Simulation summary

Compound  System  Functional  Remark  Reaction energy of the ligand's uptake [eV]
fluorinated beta-Ga₂O₃(010), 11.6 F/nm²  reaction Ga* + F* + Si(CH3)3(OCH3)(g) → Ga(OCH3)* + SiF(CH3)3(g) at a top Ga atom (originally bonded to 3 F and 2 O), 1.37 nm² cell  HSE06-D3(BJ)//r2SCAN+rVV10  not checked against measurements; the surface is metastable, as it has a lower form  -0.72
amorphous AlF₃ (a-AlF₃)  reaction Al(HCOO)2* + F* + HCOOH(g) → Al(HCOO)3* + HF(g) at a top Al atom (originally bonded to 5 F), 1.39 nm² cell  r2SCAN+rVV10  not checked against measurements; a state may be metastable; one site of one small amorphous model  -0.18
(001) CuCl₂ surface  reaction Cu(acac)* + Cl* + Hacac(g) → Cu(acac)2* + HCl(g) at a top Cu atom (originally bonded to 4 Cl), 1.67 nm² cell  RPBE//r2SCAN+rVV10  not checked against measurements; a lower magnetic state may exist; a state is an ion pair, not a neutral adsorbed molecule; a state may be metastable; an electron also moves, which the equation doesn't show; its electronic state is in doubt  0.28
(001) SnF₄ surface  reaction Sn(acac)3* + F* + Hacac(g) → Sn(acac)4* + HF(g) at a top Sn atom (originally bonded to 6 F), 1.65 nm² cell  r2SCAN+rVV10  not checked against measurements; a state is an ion pair, not a neutral adsorbed molecule; a state may be metastable; crowded by its periodic images  0.27
ZrF₄(100) in the β phase  reaction Zr(OCH3)* + F* + Si(CH3)3(OCH3)(g) → Zr(OCH3)2* + SiF(CH3)3(g) at a top Zr atom (originally bonded to 6 F), 1.54 nm² cell  ωB97M-V//r2SCAN+rVV10  not checked against measurements; a state may be metastable  -0.25
fluorinated m-ZrO₂(-111) with 18.0 F/nm²  reaction ZrCl* + F* + SiCl4(g) → ZrCl2* + SiFCl3(g) at a top Zr atom (originally bonded to already come out onto the surface, 6.4 Å from its site, and has 6 F), in a rebuilt form of the surface, 1.33 nm² cell  HSE06-D3(BJ)//r2SCAN+rVV10  not checked against measurements; the surface has many rebuilt forms, and lower ones may exist; the surface is metastable, as it has a lower form  -0.27
bare Cu₂O(111) surface  reaction Cu* + CH3COOH(g) → Cu(CH3COO)* + H* (on O) at a top Cu atom (originally bonded to 1 O), 1.24 nm² cell  RPBE//r2SCAN+rVV10  not checked against measurements; a state may be metastable; another spin state is close in energy; its electronic state is in doubt  -0.79
bare (10-10) surface of wurtzite ZnO  reaction ZnCl2* + TMEDA(g) → ZnCl2(TMEDA)* (TMEDA = tetramethylethylenediamine) at a top Zn atom (originally bonded to 3 O), 1.34 nm² cell  RPBE//r2SCAN+rVV10  not checked against measurements; a state may be metastable  -0.13
non-crystalline Al₂O₃ with 7.2 F atoms per square nanometre  reaction Al* + F* + C2H6(g) → Al(C2H5)* + HF(g) at a top Al atom (originally bonded to 2 O and 2 F), 1.11 nm² cell  ωB97M-V//r2SCAN+rVV10  not checked against measurements; one patch of a glass that a learned potential made; the surface is metastable, as it has a lower form  1.86
(10-10) LaCl₃ surface  reaction La(PMe3)* + PMe3(g) → La(PMe3)2* at a top La atom (originally bonded to 8 Cl), 1.96 nm² cell  HSE06-D3(BJ)//r2SCAN+rVV10  not checked against measurements; a state may be metastable  -0.02
bare MgO(100) surface  reaction Mg(hfac)* + Hhfac(g) → Mg(hfac)2* + H* (on O) at a top Mg atom (originally bonded to 5 O), 1.41 nm² cell  RPBE//r2SCAN+rVV10  not checked against measurements; a state may be metastable; crowded by its periodic images  -0.50
amorphous AlOF (a-AlOF)  reaction Al* + F* + SiCl4(g) → AlCl* + SiFCl3(g) at a top Al atom (originally bonded to 4 F and 2 O), in a rebuilt form of the surface, 1.39 nm² cell  ωB97M-V//r2SCAN+rVV10  not checked against measurements; one site of one small amorphous model  -0.34
(10-14) MgCl₂ surface  reaction Mg* + Cl* + CF3COOH(g) → Mg(CF3COO)* + HCl(g) at a top Mg atom (originally bonded to 5 Cl), 1.56 nm² cell  rev-vdW-DF2//r2SCAN+rVV10  not checked against measurements  -0.11
ScF3(100) at its fivefold site  reaction Sc* + F* + Zn(C2H5)2(g) → Sc(C2H5)* + ZnF(C2H5)(g) at a top Sc atom (originally bonded to 5 F), 1.62 nm² cell  r2SCAN+rVV10  not checked against measurements  1.64
amorphous HfF4  reaction Hf(acac)3* + F* + Sn(acac)2(g) → Hf(acac)4* + SnF(acac)(g) at a top Hf atom (originally bonded to 6 F), 1.39 nm² cell  rev-vdW-DF2//r2SCAN+rVV10  not checked against measurements; a state may be metastable; crowded by its periodic images; includes a rearrangement of the surface; one site of one small amorphous model  0.37
bare bixbyite In₂O₃(111) surface  reaction InCl3* + THF(g) → InCl3(THF)* at a top In atom (originally bonded to 5 O), 1.78 nm² cell  ωB97M-V//r2SCAN+rVV10  not checked against measurements; a state may be metastable; the last uptake includes an O atom's return to its site  -0.74
Ru(0001) surface with an adatom  reaction RuCl2(CO)2* + CO(g) → RuCl2(CO)3* at the added Ru atom (originally bonded to 3 Ru), 1.57 nm² cell  r2SCAN+rVV10  not checked against measurements; a ligand lies nearer to the terrace than to the adatom; a state may be metastable; its electronic state is in doubt  -1.44
non-crystalline HfO₂ with 6.7 F atoms per square nanometre  reaction Hf* + F* + Ga(NMe2)3(g) → Hf(NMe2)* + GaF(NMe2)2(g) at a top Hf atom (originally bonded to 5 F and 1 O), 1.19 nm² cell  RPBE//r2SCAN+rVV10  not checked against measurements; one patch of a glass that a learned potential made; the surface is metastable, as it has a lower form  0.44
(0001) LaF₃ surface  reaction La(NH3)* + NH3(g) → La(NH3)2* at a top La atom (originally bonded to 9 F), 1.33 nm² cell  ωB97M-V//r2SCAN+rVV10  not checked against measurements; a state may be metastable  -0.16
Co(0001) surface with an adatom  reaction CoCl2(NH3)* + NH3(g) → CoCl2(NH3)2* at the added Co atom (originally bonded to 3 Co), 1.31 nm² cell  r2SCAN+rVV10  not checked against measurements; a state may be metastable  -1.18
(01-12) InF₃ surface  reaction In* + F* + Sn(acac)2(g) → In(acac)* + SnF(acac)(g) at a top In atom (originally bonded to 6 F), 1.17 nm² cell  RPBE//r2SCAN+rVV10  not checked against measurements  -0.20
six-coordinated surface site of GaF₃(01-12)  reaction Ga(CH3)2* + F* + CH4(g) → Ga(CH3)3* + HF(g) at a top Ga atom (originally bonded to 6 F), 2.01 nm² cell  HSE06-D3(BJ)//r2SCAN+rVV10  not checked against measurements; a state may be metastable  1.59
δ-ZnCl2(100)  reaction Zn* + Cl* + CH3OH(g) → Zn(OCH3)* + HCl(g) at a top Zn atom (originally bonded to 4 Cl), 1.82 nm² cell  ωB97M-V//r2SCAN+rVV10  not checked against measurements  0.58
β-ZrF₄(100) with one added ZrF₄ unit  reaction Zr(Me2amd)* + F* + H(Me2amd)(g) → Zr(Me2amd)2* + HF(g) (Me2amd = N,N'-dimethylacetamidinate) at the added Zr atom (originally bonded to 6 F), 1.54 nm² cell  RPBE//r2SCAN+rVV10  not checked against measurements  0.92